Calculated properties

compound  symmetry  theory  remark  lattice thermal conductivity along a at 300 K by the Boltzmann equation in r2SCAN [W/(m K)]  lattice thermal conductivity along b at 300 K by the Boltzmann equation in r2SCAN [W/(m K)]  lattice thermal conductivity along c at 300 K by the Boltzmann equation in r2SCAN [W/(m K)]  mean lattice thermal conductivity with one isotope of each element at 300 K by the Boltzmann equation in r2SCAN [W/(m K)]  lattice thermal conductivity in its best direction at 300 K by the Boltzmann equation in r2SCAN [W/(m K)]
lutetium magnesium chromium sulfide Lu3Mg2CrS8  R-3m  r²SCAN  without scattering by spins  8.99  8.99  7.67  8.59  8.99